Calculated properties

CrTiCN [Cm], +2% biaxial strain in the (001) plane
functional: PBEsol
atomic volume: 9.2 Å^3/atom

ordered Sn0.25Ge0.625Si0.125 [#160]
functional: r2SCAN+rVV10
mean density of states in a window of roughly ±0.2 eV centred on EF: 0.028 states/eV per atom